Computed values

| Compound | Symmetry | Functional | Valence spin splitting [meV] | Valence spin splitting coefficient α [eV Å] | Conduction spin splitting [meV] | Conduction spin splitting coefficient α [eV Å] |
|---|---|---|---|---|---|---|
| monoclinic AlAgSi2O6 | C2/c | r2SCAN+SOC | 0.00 | 0.00 | 0.00 | 0.00 |